Computed values

interstitial H in a-InGaZnO₄ at a reduced density of 5.53 g/cm³, S6 (168-atom structural model) / DD-PBE0 + transition-state theory with r2SCAN prefactors (remark: a learned potential made the glass; the activation energy is too high, to judge by measurements) / log₁₀(D / cm² s⁻¹) in charge state +1 at 100 °C: -19.9 / log₁₀(D / cm² s⁻¹) in charge state +1 at 200 °C: -16.4 / log₁₀(D / cm² s⁻¹) in charge state +1 at 300 °C: -14.0 / log₁₀(D / cm² s⁻¹) in charge state +1 at 400 °C: -12.4